DFT results

C₆H₆ on O-precovered Mo(110) (11.4 O/nm²), 1.75 nm² surface supercell | r2SCAN+rVV10//rev-vdW-DF2 (remark: the same calculation in rev-vdW-DF2 missed its lab check on clean surfaces; the layer has a lower arrangement that the search missed; the clean surface's cell may differ in width) | change in adsorption energy from the clean surface (positive if weaker) 1.50 eV
Fe2P-type Pt₂Ge, r2SCAN-relaxed structure | LAK + Boltzmann transport with a constant relaxation time (remark: the same calculation in r2SCAN missed its lab check on Hall coefficients for a constant mean free path; the mean Hall coefficient's sign depends on the scattering that is assumed) | ordinary weak-field Hall coefficient at 295 K (negative if electron-like) (field along a) 2.92 ×10⁻¹⁰ m³/C | ordinary weak-field Hall coefficient at 295 K (negative if electron-like) (field along c) -5.91 ×10⁻¹⁰ m³/C | ordinary weak-field Hall coefficient at 295 K (negative if electron-like) (averaged over directions) -0.025 ×10⁻¹⁰ m³/C